Simulation summary

Crystal; Space group; System; Method; Remark; Result
amorphous Te33.33O66.67; -; N at an interstitial site (N_i), ⟨…⟩ over sites; hybrid DFT (HSE06); "this method missed its lab check; a learned potential made the glass"; vertical level below conduction band (charge 0 to -1) 0.26 eV
La6Ag2Au; P-3m1; 197Au Mössbauer spectrum; DFT (r2SCAN); -; "quadrupole splitting (Au) 1.36 mm/s; field gradient Vzz (Au) 12.8 ×10²¹ V/m²; field gradient's asymmetry (Au) 0.00"
film of tetragonal NbAs(001) on cubic AgSbF6(100); -; -; r2SCAN+rVV10 with HSE06 band edges; this method failed a lab check: a barrier's change between two metals on one substrate; electron barrier 0.16 eV
Fe2Ni9Zn; P4/mmm; -; r2SCAN + SOC; -; magnetic anisotropy constant -0.27 MJ/m³